Simulation summary

Calculations on the reaction O-H* + Zr(NMe2)4 → O-Zr(NMe2)3* + HNMe2 (first ligand exchange) on hydroxyl-covered β-Ga2O3(010) surface bearing 5.8 terminal and 5.8 bridging OH groups nm⁻² (1.37 nm² supercell) with HSE06-D3(BJ)//r²SCAN+rVV10 (remark: r2SCAN+rVV10 missed its lab check on barriers; a barrierless path may exist; a surface atom is also pulled from its site; other bonds change too; the path ends above the lowest product, and the step's own rise may be far lower) yield a ΔE‡_overall, largest rise from any state to a subsequent one, desorption step included of 0.86 eV.
With DFT-r2SCAN, we obtain for copper on the silicon site in zinc-blende CSi (total magnetic moment 2 μB for q = +1 and 3 μB for q = 0) (remark: the spin is unsure; such values missed their lab check) a Franck–Condon shift d_FC in charge state +1, from the geometry of charge state 0 of 0.13 eV, a S (q = +1, from the q = 0 geometry) of 1.7, an effective mode energy in charge state +1, one-dimensional +1/0 configuration coordinate of 47 meV, a Franck–Condon shift d_FC in charge state 0, from the geometry of charge state +1 of 0.14 eV, a S (q = 0, from the q = +1 geometry) of 1.8 and an effective mode energy in charge state 0, one-dimensional +1/0 configuration coordinate of 54 meV.
Calculations on a vacancy of O in ZrSiO4 in I41/amd (charge +1, spin 1/2, about Cs symmetry, nucleus: Zr with 8 O at 2.11 to 2.29 Å, 3.66 Å from the atom with the most spin) with r²SCAN on HSE06 geometries (remark: this charge is never the stable one) yield a ⁹¹Zr quadrupole coupling constant C_Q of 22.5 MHz and a Voronoi spin population of the atom of 0.011 electrons.
With LAK with a full core hole on r²SCAN geometries, we obtain for an O atom (neighbours Ga at 1.85 Å (which has 4 O), Ga at 1.98 Å (5 O), In at 2.20 Å (6 O), Zn at 2.24 Å (5 O)) in amorphous oxide with a metal composition of In:Ga:Zn = 1:4:1 (pristine structure from quench run 3, 1 eV line broadening, absolute energy scale set by the measured peak of ZnO) (remark: not checked against measurements; a learned potential made the glass) a X-ray absorption cross-section σ at O K-edge peak 1 of 2 of 1.47 Mb and an O K-edge XAS peak cross-section (peak 2 of 2) of 0.34 Mb.